Computed values

With GGA-PBE, we obtain for Fe₂CoPt (R3m) a ρ of 11.74 g/cc, a mean NN distance of 2.511 angstrom, a lattice constant a of 2.693 angstrom, a c-axis lattice parameter of 24.72 angstrom and a Pt-site bond length averaged over the 12 nearest neighbours of 2.691 angstrom. Calculations on BiRuLa₂O₆ (R3) (at 10 GPa) with GGA-PBE yield a ρ of 8.236 g/cc, a mean NN distance of 2.125 angstrom, a distance from lanthanum to the closest atom in its first coordination shell of 2.354 angstrom and a longest La bond length in the first coordination shell of 2.590 angstrom. Calculations on PbCl₂ (Fm3̄m) (uniaxial strain ∥ [110]: +1.5%) with GGA-PBEsol yield a ρ of 5.543 g/cc, a mean NN distance of 2.987 angstrom, a distance from lead to the closest atom in its first coordination shell of 2.987 angstrom, a longest Pb bond length in the first coordination shell of 3.017 angstrom and a mean transverse strain ε_trans of -0.575 %. Experiment gives unstrained PbCl2 (Pnma) a density of 5.85 g/cm³ (293 K). Calculations on InN (F4̄3m) with GGA-PBE yield a ρ of 6.637 g/cc, a mean NN distance of 2.187 angstrom, a lattice constant a of 5.052 angstrom and an In-site bond length averaged over the 4 nearest neighbours of 2.187 angstrom. Experimentally, it has a density of 6.97 g/cm³ (cubic, X-ray) and a = 4.98 Å (3C, 298 K). With GGA-PBEsol, we obtain for KLaHfZrO₆ (F4̄3m) a ρ of 6.511 g/cc, a mean NN distance of 2.224 angstrom, a lattice constant a of 8.216 angstrom and a Zr-site bond length averaged over the 6 nearest neighbours of 2.055 angstrom. Calculations on B₂NSb (P6̄m2) with rev-vdW-DF2 yield a ρ of 4.242 g/cc, a mean NN distance of 1.941 angstrom, a lattice constant a of 3.362 angstrom and a Sb-site bond length averaged over the 3 nearest neighbours of 1.941 angstrom. With GGA-PBE, we obtain for PbCd₂Se₃ (P3̄m1) a ρ of 7.213 g/cc, a mean NN distance of 2.915 angstrom, a lattice constant a of 4.170 angstrom, a c-axis lattice parameter of 10.22 angstrom and a Cd-site bond length averaged over the 6 nearest neighbours of 2.891 angstrom. With GGA-PBEsol, we obtain for In2Te5 (I4/m) a ρ of 6.196 g/cc, a mean NN distance of 2.856 angstrom, a lattice constant a of 7.986 angstrom, a c-axis lattice parameter of 7.292 angstrom and an In-site bond length averaged over the 4 nearest neighbours of 2.829 angstrom. With GGA-PBEsol, we obtain for ordered Mg₂Sn₀.₅Si₀.₅O₄ (F4̄3m) (biaxial ε∥ = -2.4%, (001) plane) a ρ of 4.343 g/cc, a mean NN distance of 1.859 angstrom, a distance from silicon to the closest atom in its first coordination shell of 1.690 angstrom, a longest Si bond length in the first coordination shell of 1.690 angstrom and an εzz (z normal to the (001) plane) of 2.405 %. With GGA-PBEsol, we obtain for InB₄N₅ (R3m) a ρ of 5.049 g/cc, a mean NN distance of 1.637 angstrom, a lattice constant a of 2.603 angstrom and a c-axis lattice parameter of 38.37 angstrom. Calculations on SiO₂ (Ima2) (biaxial ε∥ = +1.5%, (001) plane) with GGA-PBEsol yield a ρ of 1.775 g/cc, a mean NN distance of 1.630 angstrom, a distance from silicon to the closest atom in its first coordination shell of 1.626 angstrom, a longest Si bond length in the first coordination shell of 1.640 angstrom and an εzz (z normal to the (001) plane) of 0.450 %. When unstrained SiO2 (phase not stated) is measured, the density is 2.65 g/cm³ (crystalline). Calculations on GaAlBN₃ (P3m1) with GGA-PBE yield a ρ of 4.366 g/cc, a mean NN distance of 1.745 angstrom, a lattice constant a of 2.993 angstrom, a c-axis lattice parameter of 14.66 angstrom and a Ga-site bond length averaged over the 4 nearest neighbours of 1.906 angstrom.